Calculated properties

HISS run on F_O in a-In2O3, at an O site originally bonded to In at 2.09 Å, In at 2.10 Å, In at 2.17 Å (remark: a learned potential made the glass; not checked against measurements; one site in one model) finished: (1+/1-) thermodynamic transition level below the conduction band edge = -0.92 eV
rev-vdW-DF2 run on CH2C(ads) on Si-terminated WSi2(112), tetragonal phase (remark: this method missed its lab check; the surface itself rearranges) finished: energy of formation from CH4(g) and H2(g) = 2.06 eV
HSE06 ΔSCF on r2SCAN+rVV10 geometries run on hydroxylated monoclinic HfO2(001), with 7.6 bridging OH per nm², O atom (in C2H3O2; bonded to C; accepting 2 H bonds from O) of reacted acetic acid (split into C2H3O2 (on Hf) and H (on O)), coverage 0.95 per nm² (remark: its lab check passed, but had no case like this; other products may be lower) finished: binding energy E_b of the oxygen 1s level with respect to the vacuum level of the surface without adsorbates (calibrated to one measured line) = 536.69 eV, XPS chemical shift of O 1s from the substrate component = 1.38 eV
B2GP-PLYP-D3(BJ)//ωB97X-D3(BJ) run on gas-phase electron-impact dissociative ionization Ga(OAc) + e⁻ → Ga⁺ + OAc + 2e⁻ (remark: not checked against measurements) finished: thermodynamic threshold (T = 0 K) = 10.66 eV
PBE0-D3(BJ) run on the gas-phase reaction ZnBr2 + H2S → ZnBr(SH) + HBr (remark: not checked against measurements; the saddle lies below the separated products; the barrier from the reactants' complex may be much higher) finished: enthalpy of activation, ΔH‡, at T = 298 K for a single step, with separated reactants as the zero of enthalpy = 26.2 kJ/mol, entropy change from separated reactants to the transition state of one step (298 K, 1 bar) = -125 J/(mol K)
transition-state theory on rev-vdW-DF2//r2SCAN+rVV10 run on methylated amorphous SiO2 (a model of SiOCH), with 2.8 Si-CH3 and 1.4 OH per nm², reaction OH* + HCOOH → O2CH* + H2O, 1.45 nm² cell, gas at 10 Pa (remark: not checked against measurements; one patch of a glass that a learned potential made; the slab may have a lower form) finished: Arrhenius activation energy for desorption of the gaseous product at 250 °C = 0.20 eV, log10 k in s⁻¹ for the product desorption step at 250 °C = 12.9
r²SCAN run on amorphous phase of In-Ga-Zn-O with 1:1:2 cation stoichiometry, O atom (bonded to 2 In and 1 Ga; 3.54 Å from the defect) at interstitial H (charge -1; as a hydroxyl; nearest metals Ga at 2.4 Å, In at 2.7 Å, In at 2.8 Å, Zn at 3.0 Å and In at 3.0 Å) (remark: such values missed their lab check; a learned potential made the glass; it may ionize in a larger cell; metals trap two of the electrons, and in HSE06 such forms are almost never as stable as charge +1; includes a lasting rearrangement of the glass) finished: oxygen-17 quadrupolar coupling C_Q = 3.80 MHz, η (EFG) = 0.59
LDA on r2SCAN+rVV10 geometries run on free-standing rock-salt (Fm-3m) MgO(100) slab with 8 cation layers, bare (remark: not checked against measurements) finished: surface energy σ (mean of both faces) = 1.19 J/m2, energy relative to the bulk rock salt (Fm-3m) phase = 163.2 meV per cation, absolute vacuum-level difference between the two surfaces = 0.00 eV
r2SCAN+rVV10 run on polar orthorhombic (Pca21) ZrO2 with Sc on 6.25% of the cation sites and compensating vacancies on 1.56% of the O sites, (111) film at +1% biaxial strain, one quasi-random Zr30Sc2O63 cell, uniform polarization reversal through the tetragonal structure (remark: not checked against measurements) finished: ferroelectric switching barrier = 28.7 meV per formula unit, energy of the polarization-reversed state with respect to the starting state, for a fixed dopant arrangement = 5.8 meV per formula unit, c-axis spontaneous polarization, half the polarization change on switching = 47.2 μC cm⁻², spontaneous polarization in the film thickness direction = 27.1 μC cm⁻²
r2SCAN+rVV10 run on amorphous ZrO2, one N2 molecule, at one cell's bottleneck, centred 1.51 Å from the nearest atom of the undisturbed glass, closest contact N to O 2.03 Å, at the transition state (remark: a learned potential made the glass; for the intact gas, which may also react with the glass; one of the path's saddles is unconfirmed, so the barrier may be too low; a lower path may be missing) finished: largest harmonic wavenumber of the guest species with the host immobilized = 2230 cm⁻¹, 2nd highest guest harmonic frequency in the frozen-host approximation = 520 cm⁻¹, rigid-host harmonic frequency ω of guest mode 3 (in descending order of frequency) = 440 cm⁻¹, 4th highest harmonic vibrational wavenumber of the guest in the rigid glass = 330 cm⁻¹, 5th highest harmonic vibrational wavenumber of the guest in the rigid glass = 200 cm⁻¹
optB88-vdW//r2SCAN+rVV10 run on amorphous Si3N4 with 4.3 NH2 and 4.3 NH per nm², H2O adsorbed on a full inhibitor layer of methanesulfonic acid (bound by MeSO3H + NH2* → CH3SO3* + NH3; 3.4 per nm²), 1.16 nm² cell (remark: r2SCAN+rVV10 missed its lab check on layers' densities and losses; one patch of a glass that a learned potential made; the slab has a lower form) finished: energy of molecular adsorption, with negative values meaning bound = -0.62 eV
r²SCAN run on Al (Fm-3m), Mo-O pair (Mo on Al's site and interstitial O), 108-site supercell, 3.44 Å apart, sharing 2 host neighbours, O beside 4 Al finished: closest O-Al contact = 1.84 Å
B3LYP-D4/C-PCM with 12 explicit outer waters run on aqueous [SnCl2(H2O)2], seesaw, singlet finished: mean Sn–Cl bond distance = 2.579 Å, ⟨r(Sn–OH2)⟩ = 2.583 Å, number of solute–outer water hydrogen bonds with the solute as donor = 4, n_HB accepted from outer-shell waters = 5
ωB97M-V//ωB97X-D3(BJ) run on gas-phase ion-pair formation e⁻ + SnMeCl2 → SnMeCl⁺ + Cl⁻ + e⁻ (remark: not checked against measurements) finished: thermodynamic threshold (T = 0 K) = 7.48 eV
CCSD(T)//ωB97X-D3(BJ) run on the gas-phase dissociative ionization e⁻ + OCH2CF3 → CF3CHO + H⁺ + 2 e⁻, parent molecule: 2,2,2-trifluoroethoxyl radical (remark: not checked against measurements) finished: thermodynamic threshold (T = 0 K) = 14.57 eV
PBEsol on r2SCAN geometries run on Si3Ti5 (P63/mcm), Li diffusion by exchange with a vacancy, on Ti's site, paired with a vacancy of Ti, rich limits set by the pure elements or spontaneous vacancies, ignoring other compounds (remark: the same calculation in r2SCAN missed its lab check; diffusion in real samples may be far faster) finished: Q with thermal equilibrium vacancies (Ti-rich limit) = 5.43 eV, Q with thermal equilibrium vacancies (Si-rich limit) = 4.09 eV